Ga dangling bond back-bonded to three N atoms near the interface of SiO2 on the polar faces of GaN, 0.7 Å into the GaN from interface 1, the Ga face, (0001), of GaN against SiO2, total charge 0, reaction: among the atoms of Ga-Cl + H2O, a step that breaks Ga-O, Ga-O and Ga-Cl and forms Ga-Cl, Ga-O and Ga-O
functional: hybrid DFT (HSE06)
remark: one path at one site in one model; a more direct path may be much lower; not checked against measurements
forward barrier: 1.31 eV
reverse barrier: 1.67 eV

ceria (CeO₂), Cu-on-Ce substitution
functional: DD-RSH-CAM
remark: this charge state isn't settled
distance from the Cu atom to its nearest neighbour, O (charge +5): 1.87 Å
displacement of the Cu atom from the lattice site (charge +5): 1.11 Å
distance from the Cu atom to its nearest neighbour, O (charge +4): 2.00 Å
displacement of the Cu atom from the lattice site (charge +4): 0.99 Å
distance from the Cu atom to its nearest neighbour, O (charge +1): 1.97 Å
displacement of the Cu atom from the lattice site (charge +1): 0.99 Å